Computed values

compound; space group; system; method; result
BeAl2SiN4; Pc; temperature: 300; DFT-r2SCAN; "highest principal lattice thermal conductivity (LTC) at room temperature from an r2SCAN phonon BTE calculation 127.38 W/(m·K); mean κ_lat at room temperature with no phonon–isotope scattering (r2SCAN phonon BTE) 117.40 W/(m·K); r2SCAN BTE 4ph share of heat-carrying phonon scattering at room temperature 1.5 %; κ-weighted median phonon MFP (r2SCAN, BTE, 300 K) 244.1 nm; aa component of the lattice thermal conductivity tensor at room temperature (BTE with r2SCAN force constants) 124.45 W/(m·K); b-axis lattice thermal conductivity at room temperature from the Boltzmann transport equation with r2SCAN 102.35 W/(m·K)"
Ag2CdSiS4; Pmn21, orthorhombic; -; DFT-r2SCAN; highest principal lattice thermal conductivity (LTC) at room temperature from an r2SCAN phonon BTE calculation 0.85 W/(m·K)
CaSc2O4; Pnma; -; DFT-r2SCAN; highest principal lattice thermal conductivity (LTC) at room temperature from an r2SCAN phonon BTE calculation 11.43 W/(m·K)
Ti3GeO8; P2/m, monoclinic; temperature: 300, grain: 20; DFT-r2SCAN; "highest principal lattice thermal conductivity (LTC) at room temperature from an r2SCAN phonon BTE calculation 8.76 W/(m·K); mean κ_lat at room temperature with no phonon–isotope scattering (r2SCAN phonon BTE) 5.92 W/(m·K); r2SCAN BTE 4ph share of heat-carrying phonon scattering at room temperature 17.4 %; κ-weighted median phonon MFP (r2SCAN, BTE, 300 K) 6.3 nm; aa component of the lattice thermal conductivity tensor at room temperature (BTE with r2SCAN force constants) 4.09 W/(m·K); b-axis lattice thermal conductivity at room temperature from the Boltzmann transport equation with r2SCAN 8.76 W/(m·K)"
Na2Ca2TeO6; C2/m, monoclinic; -; DFT-r2SCAN; highest principal lattice thermal conductivity (LTC) at room temperature from an r2SCAN phonon BTE calculation 6.95 W/(m·K)
Cd4OS3; Pmn21; -; DFT-r2SCAN; highest principal lattice thermal conductivity (LTC) at room temperature from an r2SCAN phonon BTE calculation 5.90 W/(m·K)
Ca3SnTe4; R-3m; temperature: 300; DFT-r2SCAN; "highest principal lattice thermal conductivity (LTC) at room temperature from an r2SCAN phonon BTE calculation 2.14 W/(m·K); mean κ_lat at room temperature with no phonon–isotope scattering (r2SCAN phonon BTE) 2.11 W/(m·K); r2SCAN BTE 4ph share of heat-carrying phonon scattering at room temperature 21.8 %; κ-weighted median phonon MFP (r2SCAN, BTE, 300 K) 14.6 nm; aa component of the lattice thermal conductivity tensor at room temperature (BTE with r2SCAN force constants) 2.14 W/(m·K); b-axis lattice thermal conductivity at room temperature from the Boltzmann transport equation with r2SCAN 2.14 W/(m·K)"
BaHfN2; P4/nmm, tetragonal; -; DFT-r2SCAN; highest principal lattice thermal conductivity (LTC) at room temperature from an r2SCAN phonon BTE calculation 7.56 W/(m·K)
SrSn2O3; Pnma; -; DFT-r2SCAN; highest principal lattice thermal conductivity (LTC) at room temperature from an r2SCAN phonon BTE calculation 5.80 W/(m·K)
ordered ZnGe0.5Si0.5N2; P21, monoclinic; -; DFT-r2SCAN; highest principal lattice thermal conductivity (LTC) at room temperature from an r2SCAN phonon BTE calculation 53.29 W/(m·K)
clinopyroxene CaMgGe2O6; -; -; DFT-r2SCAN; highest principal lattice thermal conductivity (LTC) at room temperature from an r2SCAN phonon BTE calculation 7.48 W/(m·K)
langasite-type BNGS; -; -; DFT-r2SCAN; highest principal lattice thermal conductivity (LTC) at room temperature from an r2SCAN phonon BTE calculation 3.54 W/(m·K)